decomposition of chemisorbed or physisorbed Al(CH3)F to surface-bound Al(CH3) and F on Al/Ir-terminated IrAl(110) / optB88-vdW//rev-vdW-DF2 (remark: the same calculation in rev-vdW-DF2 missed its lab check) / activation barrier from the adsorbed reactant: 0.86 eV